Within DFT (r2SCAN), the (010) surface of ScHfB3 in Cmcm is found to have a work function Φ of 3.5 eV.
Within DFT (r2SCAN), the (1 1 0) face of Ir$_3$Si$_4$ (iridium silicide) in Pnma is found to have a surface energy γ of 1.6 J m⁻².